Calculated properties

According to DFT (r2SCAN), an O atom (bonded to 2 In and 2 Ga; 2.80 Å from the defect) at interstitial H (charge -1; as H on metal; nearest metals Ga at 1.6 Å, Ga at 2.0 Å, Ga at 2.8 Å, In at 3.2 Å and In at 3.2 Å) in amorphous InGaO_x (In/Ga = 1/1) (remark: such values missed their lab check; a learned potential made the glass; usually not the lowest form at this charge) has a C_Q(¹⁷O) of 3.19 MHz and an asymmetry η_Q of the quadrupole coupling tensor of 0.09.
At the LAK on r2SCAN geometries level, an O atom (bonded to 4 In at 2.11 to 2.32 Å) in amorphous In-Ga-Zn-O (In:Ga:Zn = 10:1:1) (quenched structure 2, no defects) (remark: such values missed their lab check; a learned potential made the glass; the sign means little, as η is near 1) shows a C_Q(¹⁷O) of 2.23 MHz.
According to DFT (r2SCAN), an O atom (bonded to 2 In and 1 Ga; 2.66 Å from the defect) at an O vacancy holding two H (charge +2; as one H on metal and a hydroxyl; the missing O was bonded to 2 In and 2 Ga; nearest metals Ga at 2.0 Å, In at 2.2 Å, Ga at 2.2 Å, In at 2.7 Å and Ga at 3.4 Å) in amorphous In-Ga oxide (In:Ga = 3:1) (remark: such values missed their lab check; a learned potential made the glass) has a C_Q(¹⁷O) of 3.97 MHz and an asymmetry η_Q of the quadrupole coupling tensor of 0.49.
At the DFT (r2SCAN) level, an O atom (bonded to 1 In and 2 Ga; 2.86 Å from the defect) at an O vacancy holding two H (charge +2; as one H on metal and a hydroxyl; the missing O was bonded to 2 In, 1 Ga and 1 Zn; nearest metals Ga at 1.8 Å, In at 2.2 Å, Zn at 2.5 Å, In at 2.5 Å and In at 3.6 Å) in amorphous In-Ga-Zn-O (In:Ga:Zn = 2:3:1) (remark: such values missed their lab check; a learned potential made the glass) shows a C_Q(¹⁷O) of 4.48 MHz and an asymmetry η_Q of the quadrupole coupling tensor of 0.54.
At the DFT (r2SCAN) level, an O atom (neighbours Ga at 1.85 Å (which has 4 O), Ga at 1.90 Å (3 O), Ga at 1.90 Å (4 O); 2.47 Å from the defect) at an O vacancy holding one H (charge +1; as H on metal; the missing O was bonded to 3 Ga; nearest metals Ga at 1.8 Å, Ga at 2.0 Å, Ga at 2.3 Å, Ga at 3.3 Å and Zn at 3.4 Å) in amorphous GaZnO_x (Ga/Zn = 2/1) (remark: such values missed their lab check; a learned potential made the glass) shows a C_Q(¹⁷O) of 5.77 MHz and an asymmetry η_Q of the quadrupole coupling tensor of 0.12.
At the HSE06 on r2SCAN geometries level, an O atom (bonded to 2 Ga and 1 Zn; 2.56 Å from the defect) at an O vacancy holding one H (charge -1; as H on metal; the missing O was bonded to 1 Ga and 2 Zn; nearest metals Zn at 1.3 Å, Zn at 1.6 Å, Ga at 1.7 Å, In at 3.1 Å and Zn at 3.5 Å) in a-InGaZnO₄ (low density, 5.24 g/cc) (remark: such values missed their lab check; a learned potential made the glass; metals trap two of the electrons, and in HSE06 such forms are almost never as stable as charge +1) shows a C_Q(¹⁷O) of 5.53 MHz.
At the HSE06 on r2SCAN geometries level, an O atom (bonded to 4 In at 2.06 to 2.24 Å) in amorphous InZnO_x (In/Zn = 5/1) (quenched structure 2, no defects) (remark: such values missed their lab check; a learned potential made the glass) shows a C_Q(¹⁷O) of 2.27 MHz.
According to LAK on r2SCAN geometries, an O atom (bonded to 1 In and 2 Ga at 1.82 to 2.17 Å) in amorphous In-Ga-Zn-O (In:Ga:Zn = 3:1:2) (quenched structure 5, no defects) (remark: such values missed their lab check; a learned potential made the glass) has a C_Q(¹⁷O) of 4.83 MHz.
According to DFT (r2SCAN), an O atom (of a hydroxyl; neighbours Zn at 1.91 Å (which has 4 O), Zn at 1.97 Å (4 O), Zn at 2.12 Å (5 O); H at 1.007 Å; 1.01 Å from the defect) at interstitial H (charge -1; as a hydroxyl; nearest metals Zn at 2.5 Å, Zn at 2.6 Å, Zn at 2.6 Å, In at 2.9 Å and In at 2.9 Å) in amorphous In-Ga-Zn-O (In:Ga:Zn = 5:1:3) (remark: such values missed their lab check; a learned potential made the glass; metals trap two of the electrons, and in HSE06 such forms are almost never as stable as charge +1; includes a lasting rearrangement of the glass) has a C_Q(¹⁷O) of -4.17 MHz and an asymmetry η_Q of the quadrupole coupling tensor of 0.40.
According to LAK on r2SCAN geometries, an O atom (neighbours Ga at 1.83 Å (which has 4 O), Ga at 1.86 Å (4 O), Ga at 1.96 Å (6 O); 3.93 Å from the defect) at an O vacancy holding one H (charge -1; as H on metal; the missing O was bonded to 4 Ga; nearest metals Ga at 1.2 Å, Ga at 1.5 Å, Ga at 3.2 Å, Ga at 3.4 Å and Ga at 3.4 Å) in amorphous Ga2O3 (remark: such values missed their lab check; a learned potential made the glass; metals trap two of the electrons, and in HSE06 such forms are almost never as stable as charge +1) has a C_Q(¹⁷O) of 3.53 MHz and an asymmetry η_Q of the quadrupole coupling tensor of 0.62.
At the LAK on r2SCAN geometries level, an O atom (bonded to 1 In and 3 Zn at 1.94 to 2.14 Å) in amorphous InZnO_x (In/Zn = 1/5) (quenched structure 2, no defects) (remark: such values missed their lab check; a learned potential made the glass) shows a C_Q(¹⁷O) of 1.53 MHz.
At the LAK on r2SCAN geometries level, an O atom (bonded to 2 Ga and 1 Zn; 3.77 Å from the defect) at interstitial H (charge -1; as H on metal; nearest metals Zn at 1.7 Å, Zn at 1.8 Å, Ga at 2.5 Å, Zn at 3.1 Å and Ga at 3.3 Å) in amorphous GaZnO_x (Ga/Zn = 1/1) (remark: such values missed their lab check; a learned potential made the glass; usually not the lowest form at this charge) shows a C_Q(¹⁷O) of 5.33 MHz.
According to DFT (r2SCAN), an O atom (bonded to 2 In, 1 Ga and 1 Zn; 3.00 Å from the defect) at interstitial H (charge -1; as a hydroxyl; nearest metals In at 2.6 Å, Zn at 2.7 Å, In at 2.7 Å, In at 2.7 Å and In at 2.8 Å) in amorphous In-Ga-Zn-O (In:Ga:Zn = 2:1:2) (remark: such values missed their lab check; a learned potential made the glass; it may ionize in a larger cell; metals trap two of the electrons, and in HSE06 such forms are almost never as stable as charge +1; includes a lasting rearrangement of the glass) has a C_Q(¹⁷O) of -1.50 MHz and an asymmetry η_Q of the quadrupole coupling tensor of 0.45.
According to DFT (r2SCAN), an O atom (bonded to 4 In; 2.94 Å from the defect) (the lower in coupling of 2 such) at interstitial H (charge +1; as a hydroxyl; nearest metals In at 2.5 Å, In at 2.6 Å, In at 2.8 Å, Ga at 3.1 Å and In at 3.1 Å) in amorphous In-Ga-Zn oxide (In:Ga:Zn = 4:1:1) (remark: such values missed their lab check; a learned potential made the glass; the sign means little, as η is near 1) has a C_Q(¹⁷O) of -2.52 MHz and an asymmetry η_Q of the quadrupole coupling tensor of 0.99.
At the LAK on r2SCAN geometries level, an O atom (bonded to 4 In; to 3 In without the defect; 2.67 Å from the defect) at interstitial H (charge -1; as H on metal; nearest metals In at 2.0 Å, In at 2.0 Å, In at 2.6 Å, In at 2.8 Å and In at 3.4 Å) in In₂O₃ in the amorphous phase (remark: such values missed their lab check; a learned potential made the glass; usually not the lowest form at this charge) shows a C_Q(¹⁷O) of 1.81 MHz.
At the DFT (r2SCAN) level, an O atom (bonded to 1 Ga and 2 Zn; 3.28 Å from the defect) at interstitial H (charge +1; as a hydroxyl; nearest metals Zn at 2.4 Å, In at 2.4 Å, Zn at 2.5 Å, Zn at 2.7 Å and Zn at 2.7 Å) in amorphous In-Ga-Zn-O (In:Ga:Zn = 1:3:2) (remark: such values missed their lab check; a learned potential made the glass) shows a C_Q(¹⁷O) of 4.19 MHz and an asymmetry η_Q of the quadrupole coupling tensor of 0.59.
According to DFT (r2SCAN), an O atom (bonded to 1 Ga and 3 Zn; to 1 In, 1 Ga and 2 Zn without the defect; 1.94 Å from the defect) at an O vacancy holding two H (charge +2; as one H on metal and a hydroxyl; the missing O was bonded to 1 In and 3 Zn; nearest metals Zn at 1.7 Å, Zn at 2.2 Å, Zn at 2.2 Å, In at 2.5 Å and Zn at 3.0 Å) in amorphous In-Ga-Zn-O (In:Ga:Zn = 2:1:3) (remark: such values missed their lab check; a learned potential made the glass) has a C_Q(¹⁷O) of 2.18 MHz and an asymmetry η_Q of the quadrupole coupling tensor of 0.41.
According to DFT (r2SCAN), an O atom (bonded to 2 In and 2 Zn; 2.60 Å from the defect) at interstitial H (charge +1; as a hydroxyl; nearest metals Zn at 2.5 Å, In at 2.6 Å, In at 2.7 Å, In at 3.1 Å and Ga at 3.2 Å) in amorphous In-Ga-Zn-O (In:Ga:Zn = 5:1:6) (remark: such values missed their lab check; a learned potential made the glass) has a C_Q(¹⁷O) of 4.25 MHz and an asymmetry η_Q of the quadrupole coupling tensor of 0.71.
At the r2SCAN with semicore states level, an O atom (bonded to 4 Zn at 1.91 to 2.21 Å) in amorphous In-Ga-Zn oxide (In:Ga:Zn = 1:3:6) (defect-free, quenched sample 1) (remark: such values missed their lab check; a learned potential made the glass) shows a C_Q(¹⁷O) of 3.17 MHz.
According to LAK on r2SCAN geometries, an O atom (bonded to 3 In and 1 Zn; 2.80 Å from the defect) at an O vacancy holding two H (charge 0; as two H on metals; the missing O was bonded to 2 In and 2 Zn; nearest metals Zn at 1.9 Å, In at 2.1 Å, In at 2.2 Å, Zn at 3.0 Å and Zn at 3.3 Å) in amorphous InZnO_x (In/Zn = 1/2) (remark: such values missed their lab check; a learned potential made the glass) has a C_Q(¹⁷O) of 2.40 MHz.
At the HSE06 on r2SCAN geometries level, an O atom (bonded to 2 In and 2 Zn at 1.97 to 2.15 Å) in amorphous In-Zn oxide (In:Zn = 1:1) (defect-free, quenched sample 4) (remark: such values missed their lab check; a learned potential made the glass; the sign means little, as η is near 1) shows a C_Q(¹⁷O) of 3.22 MHz.
At the HSE06 on r2SCAN geometries level, an O atom (bonded to 2 In and 1 Ga; 2.77 Å from the defect) at interstitial H (charge -1; as a hydroxyl; nearest metals Ga at 2.4 Å, Zn at 2.5 Å, In at 2.6 Å, Zn at 2.7 Å and Ga at 3.1 Å) in amorphous In-Ga-Zn oxide (In:Ga:Zn = 2:1:1) (remark: such values missed their lab check; a learned potential made the glass; metals trap two of the electrons, and in HSE06 such forms are almost never as stable as charge +1; includes a lasting rearrangement of the glass) shows a C_Q(¹⁷O) of 4.66 MHz.
At the DFT (r2SCAN) level, an O atom (bonded to 3 In; 3.29 Å from the defect) at interstitial H (charge -1; as H on metal; nearest metals Ga at 1.5 Å, Ga at 2.6 Å, Ga at 2.9 Å, In at 2.9 Å and In at 3.3 Å) in amorphous InGaO_x (In/Ga = 2/1) (remark: such values missed their lab check; a learned potential made the glass; usually not the lowest form at this charge; includes a lasting rearrangement of the glass) shows a C_Q(¹⁷O) of 3.73 MHz and an asymmetry η_Q of the quadrupole coupling tensor of 0.23.
According to HSE06 on r2SCAN geometries, an O atom (of a hydroxyl; neighbours Ga at 1.92 Å (which has 4 O), Zn at 2.08 Å (4 O), Zn at 2.22 Å (5 O); H at 0.970 Å; 0.97 Å from the defect) at interstitial H (charge +1; as a hydroxyl; nearest metals Ga at 2.4 Å, Zn at 2.5 Å, Zn at 2.6 Å, Ga at 2.8 Å and Zn at 3.1 Å) in amorphous GaZnO_x (Ga/Zn = 1/2) (remark: such values missed their lab check; a learned potential made the glass) has a C_Q(¹⁷O) of -6.09 MHz and an asymmetry η_Q of the quadrupole coupling tensor of 0.44.
According to LAK on r2SCAN geometries, an O atom (bonded to 3 In; 3.10 Å from the defect) at interstitial H (charge +1; as a hydroxyl; nearest metals Ga at 2.3 Å, Ga at 2.4 Å, Ga at 2.6 Å, Zn at 2.7 Å and In at 2.7 Å) in amorphous In-Ga-Zn-O (In:Ga:Zn = 2:2:1) (remark: such values missed their lab check; a learned potential made the glass) has a C_Q(¹⁷O) of 4.57 MHz.
At the HSE06 on r2SCAN geometries level, an O atom (bonded to 1 In and 2 Ga; 2.94 Å from the defect) at an O vacancy holding one H (charge +1; as H on metal; the missing O was bonded to 3 Ga; nearest metals Ga at 1.8 Å, Ga at 2.0 Å, Ga at 2.1 Å, Ga at 2.8 Å and Ga at 3.4 Å) in amorphous In-Ga-Zn-O (In:Ga:Zn = 1:4:1) (remark: such values missed their lab check; a learned potential made the glass) shows a C_Q(¹⁷O) of 6.03 MHz.
At the LAK on r2SCAN geometries level, an O atom (bonded to 2 In and 2 Zn; 3.65 Å from the defect) at an O vacancy (charge +2; the missing O was bonded to 1 In, 1 Ga and 1 Zn; nearest metals Zn at 2.1 Å, Ga at 2.7 Å, In at 2.9 Å, Zn at 3.4 Å and Ga at 3.5 Å) in amorphous In-Ga-Zn-O (In:Ga:Zn = 1:2:1) (remark: such values missed their lab check; a learned potential made the glass; includes a lasting rearrangement of the glass) shows a C_Q(¹⁷O) of 1.36 MHz.
At the LAK on r2SCAN geometries level, an O atom (bonded to 2 In and 1 Ga; 2.83 Å from the defect) at interstitial H (charge -1; as H on metal; nearest metals In at 1.8 Å, In at 2.0 Å, Ga at 2.1 Å, In at 2.6 Å and In at 3.5 Å) in amorphous In-Ga-Zn-O (In:Ga:Zn = 4:2:3) (remark: such values missed their lab check; a learned potential made the glass; usually not the lowest form at this charge) shows a C_Q(¹⁷O) of 3.85 MHz.
According to DFT (r2SCAN), an O atom (bonded to 2 In and 1 Ga; 3.06 Å from the defect) at an O vacancy (charge +2; the missing O was bonded to 3 In; nearest metals In at 2.2 Å, In at 2.2 Å, In at 2.7 Å, In at 3.4 Å and In at 3.6 Å) in amorphous In-Ga-Zn-O (In:Ga:Zn = 3:1:1) (remark: such values missed their lab check; a learned potential made the glass; includes a lasting rearrangement of the glass) has a C_Q(¹⁷O) of 5.14 MHz and an asymmetry η_Q of the quadrupole coupling tensor of 0.41.